Calculated properties

hexagonal ordered Sn0.5Ge0.5 (0001) surface [P6_3/mmc, no. 194], H-capped slab of thickness 14.1 Å by LDA → valence band maximum below the vacuum level 4.30 eV
trigonal phosphorus [P-3m1, no. 164], sheet, 3-layer slab by rev-vdW-DF2 → valence band maximum below the vacuum level 5.47 eV
wurtzite indium bismuthide (11-20) surface, 9.5-Å-thick slab by HSE06 → valence band maximum below the vacuum level 4.62 eV
monoclinic AgVF6 (100) surface [C2/m, no. 12], 11.8-Å-thick slab by MS1 → valence band maximum below the vacuum level 7.43 eV